MgGaMoO4 [Imma] by r2SCAN+U → highest spin moment in any atom-centred sphere 1.68 μB, stabilization energy of the best altermagnetic state over the best competing magnetic state -4.0 meV per magnetic atom
Sr2PdIn8 [P4/mmm] by DFT (r2SCAN) → Bader volume averaged over Sr sites 19.0 Å³, Bader volume averaged over Pd sites 22.5 Å³, Bader volume averaged over In sites 28.3 Å³
Mg4Ir7P6 [Im-3m] by DFT (r2SCAN) → Ir-5d N(EF) per eV per Ir atom 0.29, P-3p N(EF) per eV per P atom 0.15
RbNdF4 [Pnma] by DFT (r2SCAN) → effective mass of electrons 0.66 m_0
YTa3Se6 [P6322] by DFT (r2SCAN) → energy above hull (E_hull) 0.0 meV/atom, crystal binding energy relative to isolated atoms 5.55 eV per atom, calculated density 8.11 g cm⁻³, formation energy per atom including spin-orbit coupling -1.224 eV per atom
Sr2Rh4ZnGa3 [P-4m2] by DFT (r2SCAN) → CIE L* 81, CIELAB a* 0.00, b* (CIELAB color) 4, metric chroma C*ab 4
ScTiIrZn [F-43m] by DFT (r2SCAN) → ΔHf -0.65 eV per atom
BaPt2SbAs [P21/m] by DFT (r2SCAN) → hyperbolic window width 0.00 eV, mean imaginary part of the interband dielectric function from 800 to 2500 nm 26
RhGa12Al6 [P-1] by DFT (r2SCAN) → Rh–Al nearest-neighbor distance 2.50 Å, Rh–Ga nearest-neighbor distance 2.54 Å, shortest Ga–Ga bond length 2.59 Å, Ga–Al nearest-neighbor distance 2.67 Å
CoRuZnSn [F-43m] by DFT (r2SCAN) → elastic shear modulus 77.1 GPa, Young's modulus 200 GPa, Poisson's ratio 0.30, calculated density 9.99 g cm⁻³, inverse volume compressibility 163 GPa, universal anisotropic index 0.46
SrLaPS [R3m] by r2SCAN+rVV10 → elastic stiffness constant C11 116 GPa, elastic stiffness constant C12 33.7 GPa, elastic stiffness constant C13 40.6 GPa, elastic stiffness constant C33 98.0 GPa, elastic stiffness constant C44 46.8 GPa, elastic stiffness constant C14 11.9 GPa
RbZnI3 [Cmc21] by r2SCAN+rVV10 → ΔE(VB1–VB2) 0.00 eV